When C12H13N2O8V [P-1, no. 2] is calculated with r²SCAN+rVV10, the nearest neighbours (H–O) is 0.97 Å, the nearest neighbours (N–H) is 1.06 Å, the nearest neighbours (H–C) is 1.08 Å, the nearest neighbours (C–O) is 1.22 Å, the nearest neighbours (N–C) is 1.33 Å and the nearest neighbours (V–O) is 1.61 Å. We ran r2SCAN on CuAu2ZnGa [P21/m, no. 11] and found that its nearest neighbours (Cu–Zn) is 2.58 Å, its nearest neighbours (Au–Ga) is 2.67 Å and its nearest neighbours (Cu–Au) is 2.67 Å. When Ti2AlSi3 [Amm2, no. 38] is calculated with r2SCAN, the nearest neighbours (Si–Si) is 2.44 Å, the nearest neighbours (Al–Si) is 2.55 Å and the nearest neighbours (Ti–Si) is 2.59 Å. We ran r²SCAN+rVV10 on ordered Na0.5Li0.5YTe2 [P2/m, no. 10] and found that its nearest neighbours (Y–Te) is 3.06 Å, its nearest neighbours (Li–Te) is 3.11 Å and its nearest neighbours (Na–Te) is 3.14 Å.